First-principles data

magnesium metagermanate (P21/m, #11) | r2SCAN+D3(BJ) | electron band mass 0.38 m0
UBi2O6 (P-3m1) | PBEsol | electron band mass 4.15 m0
chlorothiazide (C7H6ClN3O4S2) (P1, #1) | r2SCAN+D3(BJ)-ATM (remark: doubtful: the cell isn't fully relaxed) | electron band mass 4.80 m0
In3Ga4P4As3 (R3m, #160) | r²SCAN | electron band mass 0.07 m0
BaAgPO4 (P-42c) | PBEsol | electron band mass 0.51 m0
hafnium titanate (P-4m2, #115) | r²SCAN (remark: doubtful) | electron band mass 1.19 m0
Pb5SiO8 (P-1) | rev-vdW-DF2 (remark: doubtful) | electron band mass 1.54 m0
monoclinic arsenic telluride | r2SCAN+D3(BJ) | electron band mass 0.14 m0 [expt.: electron mass = 0.36 m_e (300 K)]
Au2CdSiS4 (I-42m, #121) | MN15-L | electron band mass 0.17 m0
orthorhombic tridymite (SiO2) (C2221), -1% uniaxial strain along [100] | WC | electron band mass 1.10 m0 [expt.: SiO2 (amorphous): electron mass = 0.5 m_e (film, tunnelling effective mass, thermally grown thin oxide, Fowler-Nordheim tunnelling)]
HfTi3O8 (Immm) | BLYP | electron band mass 1.05 m0
TlCu2InCl6 (R-3) | N12 | electron band mass 0.52 m0
Na2SiSe3 (Cmc21), +0.5% biaxial strain in the (001) plane | PBEsol | electron band mass 0.29 m0
C2N4O4S3 (C2/c, #15), at 4.5 GPa | SCAN+rVV10 | electron band mass 2.48 m0
cubic lead titanate | LDA+U (remark: doubtful) | electron band mass 0.71 m0
Pb4Hg2SeTe5 (Cm, #8) | r²SCAN | electron band mass 0.23 m0
Ba2Ag2ZnO2Se2 (I4/mmm, #139) | r²SCAN | electron band mass 0.16 m0
ScBiS3 (R3c), -2% biaxial strain in the (0001) plane | PBEsol | electron band mass 0.64 m0
CaVI4 (P2/m) | r2SCAN+D3(BJ) (remark: doubtful) | electron band mass 1.24 m0
NaBe2Zn2P3 (R3m), R3m order with 67% unlike pairs | r²SCAN | electron band mass 0.39 m0
carbon disulfide (P42/mnm, #136) | rev-vdW-DF2 (remark: doubtful) | electron band mass 1.11 m0
NaVN2 (Fd-3m, #227) | r²SCAN | electron band mass 0.25 m0
Sr4SeTe3 (Cmmm, #65), +2.4% uniaxial strain along [100] | BLYP+D3 (remark: doubtful) | electron band mass 0.34 m0
Ca2MoO5 (I4mm) | HSE06 | electron band mass 3.41 m0